{"compound": "Cs2TiW3O12", "space_group": "R-3m", "method": "HSE06", "remark": "without LO-TO splitting", "highest optical phonon frequency at Γ [cm⁻¹]": 968}
{"compound": "tantalum nickel silicide Ta4NiSi", "space_group": "No. 97", "method": "a sum over the Fermi surface (r²SCAN on LDA's structure, without spin-orbit coupling)", "directionally averaged Drude plasma energy [eV]": 2.05, "lowest plasma frequency ωp along any direction [eV]": 1.91, "maximum plasma frequency over all directions [eV]": 2.30, "Fermi velocity (RMS average) [10⁵ m/s]": 2.22, "bulk resistivity times mean free path, ρ0λ [10⁻¹⁶ Ω m²]": 29.3, "ρλ along the best axis [10⁻¹⁶ Ω m²]": 23.2}
{"compound": "ordered Hg0.5Cd0.5S", "space_group": "No. 72", "system": "gap: HSE06, wavelength: 589, thickness: 500", "method": "r²SCAN+rVV10 with independent particles and HSE06's gap, where absorption reaches 1 per μm", "remark": "by direct transitions alone, 0.29 eV above the indirect gap", "photon energy at which the absorption coefficient reaches 1 μm⁻¹ [eV]": 3.14}
{"compound": "Nb2O3I2Br2", "space_group": "No. 5", "method": "r²SCAN+rVV10", "theoretical band-gap energy [eV]": 1.01}